Calculated properties

formula, system, functional, remark, result
gaseous Sn(dmamp)2, name: bis(1-dimethylamino-2-methyl-2-propoxo)tin, ωB97M-V//ωB97X-D3(BJ), -, cation relaxation energy (E_relaxed − E_neutral geometry) -0.52 eV
gaseous Ti(NH2)2, name: diamidotitanium, ωB97M-V//ωB97X-D3(BJ), -, cation relaxation energy (E_relaxed − E_neutral geometry) -0.18 eV; negative-ion energy change on relaxing from the neutral's geometry -0.04 eV
gaseous IrCp(NMe3), name: (cyclopentadienyl)(trimethylamine)iridium, ωB97M-V//ωB97X-D3(BJ), -, energy change of the cation on relaxation from the neutral geometry (with rearrangement) -0.52 eV
gaseous SiMe3(NHtBu), name: (tert-butylamino)trimethylsilane, ωB97M-V//ωB97X-D3(BJ), -, cation relaxation energy (E_relaxed − E_neutral geometry) -0.44 eV
gaseous RuH(CO)2, name: dicarbonylhydridoruthenium, ωB97M-V//ωB97X-D3(BJ), -, cation relaxation energy (E_relaxed − E_neutral geometry) -0.87 eV; negative-ion energy change on relaxing from the neutral's geometry -0.52 eV
gaseous Mo(CO)4(PF3), name: tetracarbonyl(trifluorophosphine)molybdenum, ωB97M-V//ωB97X-D3(BJ), -, cation relaxation energy (E_relaxed − E_neutral geometry) -0.39 eV; negative-ion energy change on relaxing from the neutral's geometry -0.24 eV
gaseous (SiMe2O)3, name: hexamethylcyclotrisiloxane, ωB97M-V//ωB97X-D3(BJ), -, cation relaxation energy (E_relaxed − E_neutral geometry) -0.49 eV
gaseous AlCl2(PH3), name: dichloro(phosphine)aluminium, ωB97M-V//ωB97X-D3(BJ), -, cation relaxation energy (E_relaxed − E_neutral geometry) -1.14 eV; change in anion energy upon optimization from the neutral structure to loosely bound fragments -0.94 eV
gaseous Ti(vinyl)(OMe)3, name: trimethoxo(vinyl)titanium, ωB97M-V//ωB97X-D3(BJ), -, cation relaxation energy (E_relaxed − E_neutral geometry) -1.10 eV
gaseous Rh(EtCp)(CO), name: carbonyl(ethylcyclopentadienyl)rhodium, ωB97M-V//ωB97X-D3(BJ), a ground state's spin is unsure, cation relaxation energy (E_relaxed − E_neutral geometry) -0.27 eV; negative-ion energy change on relaxing from the neutral's geometry -0.33 eV
gaseous SrMe, name: methylstrontium, ωB97M-V//ωB97X-D3(BJ), -, cation relaxation energy (E_relaxed − E_neutral geometry) -0.04 eV; negative-ion energy change on relaxing from the neutral's geometry -0.02 eV
gaseous SiCl3(NEtMe), name: trichloro(ethylmethylamino)silane, ωB97M-V//ωB97X-D3(BJ), -, cation relaxation energy (E_relaxed − E_neutral geometry) -0.56 eV
gaseous CHCl=CHCl, "name: (Z)-1,2-dichloroethylene", ωB97M-V//ωB97X-D3(BJ), the ion is twisted about the double bond, cation relaxation energy (E_relaxed − E_neutral geometry) -0.27 eV
gaseous MoO2ClI, name: chloroiododioxomolybdenum, ωB97M-V//ωB97X-D3(BJ), -, cation relaxation energy (E_relaxed − E_neutral geometry) -0.26 eV; negative-ion energy change on relaxing from the neutral's geometry -0.58 eV
gaseous TaHF4, name: tetrafluorohydridotantalum, ωB97M-V//ωB97X-D3(BJ), -, energy change of the cation on relaxation from the neutral geometry (with rearrangement) -2.85 eV; negative-ion energy change on relaxing from the neutral's geometry -0.76 eV
gaseous MoCl2(CO), name: carbonyldichloromolybdenum, ωB97M-V//ωB97X-D3(BJ), a ground state's spin is unsure, cation relaxation energy (E_relaxed − E_neutral geometry) -0.61 eV; negative-ion energy change on relaxing from the neutral's geometry -0.28 eV
gaseous AlCl(NMe2)2, name: chlorobis(dimethylamido)aluminium, ωB97M-V//ωB97X-D3(BJ), -, cation relaxation energy (E_relaxed − E_neutral geometry) -0.30 eV
gaseous AlH(OtBu), name: (tert-butoxo)hydridoaluminium, ωB97M-V//ωB97X-D3(BJ), -, energy change of the cation on relaxation from the neutral geometry (with rearrangement) -0.89 eV; negative-ion energy change on relaxing from the neutral's geometry -0.39 eV
gaseous HfI2, name: hafnium diiodide, ωB97M-V//ωB97X-D3(BJ), spin-contaminated, cation relaxation energy (E_relaxed − E_neutral geometry) -0.39 eV; negative-ion energy change on relaxing from the neutral's geometry -0.14 eV
gaseous FeCpH(CO), name: carbonyl(cyclopentadienyl)hydridoiron, ωB97M-V//ωB97X-D3(BJ), -, energy change of the cation on relaxation from the neutral geometry (with rearrangement) -1.04 eV; negative-ion energy change on relaxing from the neutral's geometry -0.14 eV
gaseous MoCl2(PMe3), name: dichloro(trimethylphosphine)molybdenum, ωB97M-V//ωB97X-D3(BJ), -, cation relaxation energy (E_relaxed − E_neutral geometry) -0.51 eV
gaseous W(NO), name: nitrosyltungsten, ωB97M-V//ωB97X-D3(BJ), a ground state's spin is unsure; spin-contaminated, cation relaxation energy (E_relaxed − E_neutral geometry) -0.09 eV; negative-ion energy change on relaxing from the neutral's geometry -0.05 eV
gaseous SnF3, name: tin trifluoride, ωB97M-V//ωB97X-D3(BJ), -, cation relaxation energy (E_relaxed − E_neutral geometry) -1.09 eV; negative-ion energy change on relaxing from the neutral's geometry -0.62 eV
gaseous GeCl2(OtBu), name: (tert-butoxo)dichlorogermanium, ωB97M-V//ωB97X-D3(BJ), the ion is at best metastable, cation relaxation energy (E_relaxed − E_neutral geometry) -1.21 eV
gaseous Al(vinyl)Cl2, name: dichloro(vinyl)aluminium, ωB97M-V//ωB97X-D3(BJ), -, cation relaxation energy (E_relaxed − E_neutral geometry) -0.86 eV
gaseous InMe2(OMe), name: methoxodimethylindium, ωB97M-V//ωB97X-D3(BJ), -, cation relaxation energy (E_relaxed − E_neutral geometry) -0.81 eV
gaseous AlH(NEt2), name: (diethylamido)hydridoaluminium, ωB97M-V//ωB97X-D3(BJ), -, cation relaxation energy (E_relaxed − E_neutral geometry) -1.22 eV; negative-ion energy change on relaxing from the neutral's geometry -0.47 eV
gaseous SBr2, name: sulfur dibromide, ωB97M-V//ωB97X-D3(BJ), -, cation relaxation energy (E_relaxed − E_neutral geometry) -0.11 eV; negative-ion energy change on relaxing from the neutral's geometry -1.28 eV
gaseous MoEtCl4, name: tetrachloro(ethyl)molybdenum, ωB97M-V//ωB97X-D3(BJ), -, energy change of the cation on relaxation from the neutral geometry (with rearrangement) -1.25 eV; negative-ion energy change on relaxing from the neutral's geometry -0.46 eV
gaseous Fe(CO)3, name: tricarbonyliron, ωB97M-V//ωB97X-D3(BJ), -, cation relaxation energy (E_relaxed − E_neutral geometry) -0.63 eV
gaseous ScCl3(AsH3), name: (arsine)trichloroscandium, ωB97M-V//ωB97X-D3(BJ), -, cation relaxation energy (E_relaxed − E_neutral geometry) -1.22 eV; negative-ion energy change on relaxing from the neutral's geometry -0.71 eV
gaseous WF5, name: tungsten pentafluoride, ωB97M-V//ωB97X-D3(BJ), -, cation relaxation energy (E_relaxed − E_neutral geometry) -0.57 eV; negative-ion energy change on relaxing from the neutral's geometry -0.70 eV